Compound & Space group & System & Theory & Remark & Result & observed \\
\hline
CaTlSCl & - & sheet & rev-vdW-DF2 & doubtful & electron affinity 4.31 eV & - \\
VNbKCsN$_{4}$ & Pmm2, #25 & 2/2 superlattice & DFT (PBEsol) & doubtful & hole mass (harmonic mean over directions) 0.342 m_e & - \\
SnGeSi$_{2}$C$_{2}$ & Pmm2, #25 & 2/2 superlattice & r2SCAN meta-GGA & - & mean distance from Sn to its 4 nearest neighbours 2.355 Å & - \\
Cr$_{2}$LuYO$_{8}$ & Pmma, #51 & 2/2 superlattice & DFT (PBEsol) & - & formation energy -2.68 eV per atom & - \\
V$_{5}$Nb$_{5}$Ta$_{2}$ & P2/m, #10 & 1/1 superlattice & revTPSS & doubtful: it includes the strain energy of another functional's geometry & formation energy 0.09 eV per atom & - \\
ZnFeZr$_{2}$ & P4/mmm, #123 & - & r2SCAN meta-GGA & - & formation energy -0.20 eV per atom & - \\
AlNiRuCo & P4/mmm, #123 & 2/2 superlattice & SevenNet-0 (machine-learned potential) & - & formation energy -0.24 eV per atom & - \\
galena (lead sulfide) & Fm$\bar{3}$m, #225 & - & HSE06 hybrid DFT & - & calculated band gap 0.89 eV & band gap = 0.42 eV (NaCl type, 300 K, direct) \\